Simulation summary

compound & case & theory & remark & result \\
\hline
tetragonal P4mm BaTiO$_3$(001) ferroelectric capacitor with Au(001) electrodes under short-circuit boundary conditions & 17 cation planes thick, ending in TiO2, fcc Au strained to fit the film, abrupt single-domain model & PBEsol on r2SCAN+rVV10 geometries & the same calculation in r2SCAN+rVV10 missed its lab check; sensitive to the k-mesh; carriers spilled into the film in r2SCAN+rVV10, so barriers and fields reflect a pinned band edge, not the interface; includes any change in the interface's bonding & change in the electron barrier on polarization switching (pointing away from the electrode minus toward it) 0.15 eV \\
Rh(111)/w-AlN(0001)/Rh(111) capacitor in short circuit & t$_{FE}$ = 8 cation layers, Rh (FCC) strained to match the FE, single domain, abrupt metal/FE interfaces & PBEsol with a finer k-mesh on r2SCAN+rVV10 geometries & the same calculation in r2SCAN+rVV10 missed its lab check; includes any change in the interface's bonding & change in the electron barrier on polarization switching (pointing away from the electrode minus toward it) 0.06 eV \\
shorted FeCAP made of (001)-oriented Pca21 Hf$_{0.5}$Zr$_{0.5}$O$_2$ and W(110) electrodes & 8 cation planes thick, ordered alloy, bcc W strained to fit the film, abrupt single-domain model, polarization counted from cubic fluorite, with 1/6 O removed for each outermost cation at its top interface, at the top electrode & LDA on r2SCAN+rVV10 geometries & the same calculation in r2SCAN+rVV10 missed its lab check; includes any change in the interface's bonding & change in the electron barrier on polarization switching (pointing away from the electrode minus toward it) -0.15 eV \\
shorted FeCAP made of (111)-oriented Pca21 Hf$_{0.5}$Zr$_{0.5}$O$_2$ and Ru(0001) electrodes & 6 cation planes thick, ordered alloy, hcp Ru strained to fit the film, abrupt single-domain model, polarization counted from cubic fluorite, with 1/2 N added for each outermost cation at its top interface, at the bottom electrode & LDA on r2SCAN+rVV10 geometries & the same calculation in r2SCAN+rVV10 missed its lab check; includes any change in the interface's bonding & change in the electron barrier on polarization switching (pointing away from the electrode minus toward it) -0.14 eV \\
a shorted capacitor of tetragonal (P4mm) PbTiO3 (001) between Pt(001) electrodes & 9 cation planes thick, ending in PbO, fcc Pt strained to fit the film, abrupt single-domain model & RPBE on r2SCAN+rVV10 geometries & the same calculation in r2SCAN+rVV10 missed its lab check; the film is so thin that its interfaces distort its middle; includes any change in the interface's bonding & change in the electron barrier on polarization switching (pointing away from the electrode minus toward it) 0.27 eV \\
a shorted capacitor of wurtzite Al0.67Sc0.33N (0001) between N-ended ZrN(111) electrodes & 8 cation planes thick, ordered alloy with zigzag chains of the rarer cation, rock-salt ZrN strained to fit the film, abrupt single-domain model & PBEsol with a finer k-mesh on r2SCAN+rVV10 geometries & the same calculation in r2SCAN+rVV10 missed its lab check; an electrode reconstructed; includes any change in the interface's bonding & change in the electron barrier on polarization switching (pointing away from the electrode minus toward it) 0.69 eV \\
short-circuited RuO$_2$(110)/P4mm-BaTiO$_3$(001)/RuO$_2$(110) heterostructure with O-terminated RuO$_2$ at both interfaces & 11 cation planes thick, ending in TiO2, rutile RuO2 strained to fit the film, abrupt single-domain model & RPBE on r2SCAN+rVV10 geometries & the same calculation in r2SCAN+rVV10 missed its lab check; sensitive to spin; includes any change in the interface's bonding & change in the electron barrier on polarization switching (pointing away from the electrode minus toward it) 0.04 eV \\
shorted metal-ferroelectric-metal structure of Pca2_1 Hf$_{0.5}$Zr$_{0.5}$O$_2$(001) with Ti-terminated TiN(111) as top and bottom electrodes & 8 cation planes thick, ordered alloy, rock-salt TiN strained to fit the film, abrupt single-domain model, polarization counted from cubic fluorite, with Ti in place of all the outermost cations at its top interface, at the bottom electrode & r2SCAN+rVV10 & this method missed its lab check; sensitive to spin; includes any change in the interface's bonding & change in the electron barrier on polarization switching (pointing away from the electrode minus toward it) 0.43 eV; change in the electron barrier on polarization switching (pointing away from the electrode minus toward it, scaled to a thick film) 0.50 eV; effective screening length 0.040 Å \\
shorted FeCAP made of (001)-oriented Pca21 Hf$_{0.5}$Zr$_{0.5}$O$_2$ and Pt(110) electrodes & single-domain ordered-alloy film of 8 cation layers, abrupt interfaces, fcc-Pt coherently strained to the film, cubic fluorite as the polarization reference & TASK on r2SCAN+rVV10 geometries & the same calculation in r2SCAN+rVV10 missed its lab check; the electrode is strained by up to 5.7%; an electrode reconstructed; includes any change in the interface's bonding & change in the electron barrier on polarization switching (pointing away from the electrode minus toward it) -0.52 eV \\
tetragonal P4mm KNbO$_3$(001) ferroelectric capacitor with Pd(001) electrodes under short-circuit boundary conditions & 17 cation planes thick, ending in NbO2, fcc Pd strained to fit the film, abrupt single-domain model & RPBE on r2SCAN+rVV10 geometries & the same calculation in r2SCAN+rVV10 missed its lab check; sensitive to the k-mesh; carriers spilled into the film in r2SCAN+rVV10, so barriers and fields reflect a pinned band edge, not the interface; includes any change in the interface's bonding & change in the electron barrier on polarization switching (pointing away from the electrode minus toward it) 0.35 eV \\
shorted FeCAP made of (001)-oriented Pca21 HfO$_2$ and Nb(110) electrodes & 8 cation layers in the film, Nb (bcc, Im-3m) strained to the film's in-plane lattice, sharp-interface monodomain model, P defined with respect to cubic fluorite & LDA on r2SCAN+rVV10 geometries & the same calculation in r2SCAN+rVV10 missed its lab check; includes any change in the interface's bonding & change in the electron barrier on polarization switching (pointing away from the electrode minus toward it) -0.24 eV \\
Pt(111)/w-Al$_{0.67}$Sc$_{0.33}$N(0001)/Pt(111) capacitor in short circuit & MFM stack with abrupt interfaces, single-domain FE of 6 cation layers, lower-fraction cation in ordered zigzag chains, FCC platinum strained to the FE lattice & PBEsol with a finer k-mesh on r2SCAN+rVV10 geometries & the same calculation in r2SCAN+rVV10 missed its lab check; the film is so thin that its interfaces distort its middle; includes any change in the interface's bonding & change in the electron barrier on polarization switching (pointing away from the electrode minus toward it) -0.20 eV \\
tetragonal P4mm PbTiO$_3$(001) ferroelectric capacitor with Ag(001) electrodes under short-circuit boundary conditions & 17 cation planes thick, ending in TiO2, fcc Ag strained to fit the film, abrupt single-domain model & r2SCAN+rVV10 & this method missed its lab check; the electrode is strained by up to 5.0%; carriers spilled into the film in r2SCAN+rVV10, so barriers and fields reflect a pinned band edge, not the interface; includes any change in the interface's bonding & change in the electron barrier on polarization switching (pointing away from the electrode minus toward it) 1.19 eV; change in the electron barrier on polarization switching (pointing away from the electrode minus toward it, scaled to a thick film) 1.83 eV; effective screening length 0.088 Å \\
short-circuited metal-ferroelectric-metal capacitor of P4mm PbTiO$_3$(001) with RuO$_2$-terminated SrRuO$_3$(001) as the metal & t$_{FE}$ = 17 cation layers, PbO-terminated, cubic perovskite SrRuO$_3$ strained to the FE lattice, sharp interfaces, single domain & RPBE on r2SCAN+rVV10 geometries & the same calculation in r2SCAN+rVV10 missed its lab check; a band edge is near the Fermi level in r2SCAN+rVV10, so carriers may spill into the film; includes any change in the interface's bonding & change in the electron barrier on polarization switching (pointing away from the electrode minus toward it) 1.22 eV \\
Al(111)/w-Al$_{0.67}$Sc$_{0.33}$N(0001)/Al(111) capacitor in short circuit & 8 cation planes thick, ordered alloy with zigzag chains of the rarer cation, fcc Al strained to fit the film, abrupt single-domain model, with 1/3 O added for each outermost cation at its top interface, at the top electrode & TASK on r2SCAN+rVV10 geometries & the same calculation in r2SCAN+rVV10 missed its lab check; an electrode reconstructed; includes any change in the interface's bonding & change in the electron barrier on polarization switching (pointing away from the electrode minus toward it) 1.36 eV \\
a shorted capacitor of polar (Pca21) Hf0.5Zr0.5O2 (001) between Mo(110) electrodes & 8 cation planes thick, ordered alloy, bcc Mo strained to fit the film, abrupt single-domain model, polarization counted from cubic fluorite, with 1/2 O removed for each outermost cation at its top interface, at the top electrode & PBEsol on r2SCAN+rVV10 geometries & the same calculation in r2SCAN+rVV10 missed its lab check; includes any change in the interface's bonding & change in the electron barrier on polarization switching (pointing away from the electrode minus toward it) 0.46 eV \\
wurtzite-phase GaN (0001) layer between two grounded N-terminated ZrN (111) contacts & single-domain film of 8 cation layers, sharp interfaces, rocksalt ZrN electrodes strained to the film lattice & LDA on r2SCAN+rVV10 geometries & the same calculation in r2SCAN+rVV10 missed its lab check; carriers spilled into the film in r2SCAN+rVV10, so barriers and fields reflect a pinned band edge, not the interface; includes any change in the interface's bonding & change in the electron barrier on polarization switching (pointing away from the electrode minus toward it) -1.11 eV \\
a shorted capacitor of tetragonal (P4mm) PbTiO3 (001) between Cr(001) electrodes & 17 cation planes thick, ending in PbO, bcc Cr strained to fit the film, abrupt single-domain model & spin-polarized r2SCAN+rVV10 on geometries relaxed without spin & the same calculation in r2SCAN+rVV10 missed its lab check; carriers spilled into the film in r2SCAN+rVV10, so barriers and fields reflect a pinned band edge, not the interface; includes any change in the interface's bonding & change in the electron barrier on polarization switching (pointing away from the electrode minus toward it) -0.13 eV \\
tetragonal P4mm BaTiO$_3$(001) slab between two Co-terminated CoAl(001) contacts held at the same potential & thickness 17 cation planes, terminated by BaO, CoAl in the CsCl structure strained to match the ferroelectric, abrupt junctions, single-domain state & spin-polarized r2SCAN+rVV10 on geometries relaxed without spin & the same calculation in r2SCAN+rVV10 missed its lab check; sensitive to spin; carriers spilled into the film in r2SCAN+rVV10, so barriers and fields reflect a pinned band edge, not the interface; includes any change in the interface's bonding & change in the electron barrier on polarization switching (pointing away from the electrode minus toward it) 0.31 eV \\
a shorted capacitor of tetragonal (P4mm) BaTiO3 (001) between RuO2-ended SrRuO3(001) electrodes & 17 cation planes thick, ending in BaO, cubic perovskite SrRuO3 strained to fit the film, abrupt single-domain model, with Pb in place of all the outermost cations at its top interface, at the bottom electrode & RPBE on r2SCAN+rVV10 geometries & the same calculation in r2SCAN+rVV10 missed its lab check; sensitive to spin; a band edge may be pinned at the Fermi level; a band edge is near the Fermi level in r2SCAN+rVV10, so carriers may spill into the film; includes any change in the interface's bonding & change in the electron barrier on polarization switching (pointing away from the electrode minus toward it) 0.77 eV \\
shorted FeCAP made of (001)-oriented Pca21 HfO$_2$ and Pt(111) electrodes & thickness 8 cation planes, fcc-Pt strained in plane to the ferroelectric, atomically sharp interfaces, monodomain, polarization with respect to the cubic fluorite phase & PBEsol on r2SCAN+rVV10 geometries & the same calculation in r2SCAN+rVV10 missed its lab check; the electrode is strained by up to 6.2%; an electrode reconstructed; includes any change in the interface's bonding & change in the electron barrier on polarization switching (pointing away from the electrode minus toward it) -0.24 eV \\
tetragonal P4mm PbTiO$_3$(001) slab between two Co-terminated CoAl(001) contacts held at the same potential & thickness 17 cation planes, terminated by PbO, CoAl in the CsCl structure strained to match the ferroelectric, abrupt junctions, single-domain state & LDA on r2SCAN+rVV10 geometries & the same calculation in r2SCAN+rVV10 missed its lab check; sensitive to spin; carriers spilled into the film in r2SCAN+rVV10, so barriers and fields reflect a pinned band edge, not the interface; includes any change in the interface's bonding & change in the electron barrier on polarization switching (pointing away from the electrode minus toward it) 0.72 eV \\
tetragonal P4mm BaTiO$_3$(001) slab between two Rh-terminated RhAl(001) contacts held at the same potential & thickness 17 cation planes, terminated by BaO, RhAl in the CsCl structure strained to match the ferroelectric, abrupt junctions, single-domain state & PBEsol with a finer k-mesh on r2SCAN+rVV10 geometries & the same calculation in r2SCAN+rVV10 missed its lab check; the electrode is strained by up to 5.7%; includes any change in the interface's bonding & change in the electron barrier on polarization switching (pointing away from the electrode minus toward it) -0.11 eV \\
a shorted capacitor of wurtzite AlN (0001) between Al(111) electrodes & 8 cation planes thick, fcc Al strained to fit the film, abrupt single-domain model & PBEsol on r2SCAN+rVV10 geometries & the same calculation in r2SCAN+rVV10 missed its lab check; an electrode reconstructed; includes any change in the interface's bonding & change in the electron barrier on polarization switching (pointing away from the electrode minus toward it) -0.07 eV \\